DFT results

InGaPSb (Pmm2), +2% biaxial strain in the (100) plane
functional: MS0
theoretical energy gap: 0.0 eV

ZnSb2 (Immm)
functional: PET-MAD-S 1.6 (machine-learned potential)
mean atomic volume: 25 Å³/atom

nickel niobium phosphide (NiNbP2) (P6_3/mmc)
functional: DFT-HSE06
remark: without LO-TO splitting
highest phonon wavenumber at q = 0 (without LO–TO splitting): 374 1/cm

Cs2H2FCl3 (Fmm2), +1.2% uniaxial strain along [100]
functional: DFT-PBEsol
mean atomic volume: 27 Å³/atom

silver sodium bismuth bromide (AgNa2BiBr6) (R3)
functional: r2SCAN+D3(BJ)-ATM
hole effective mass (harmonic mean over directions): 0.876 m0

Al2BP2As (P3m1)
functional: DFT-PBEsol
mean atomic volume: 18 Å³/atom

Mo5W intermetallic (P4/mmm), on the lattice of Ta5W
functional: DFT-PBEsol
basal-plane ρ_e-ph at 300 K: 9.854 μΩ cm
c-axis electron-phonon resistivity at 300 K: 10.66 μΩ cm
electron-phonon coupling constant λ: 0.510
electronic mean free path at T = 300 K: 8.759 nm

BaLaAu2Zn2 (P-3m1)
functional: DFT-r2SCAN
bulk resistivity at room temperature: 28 μΩ cm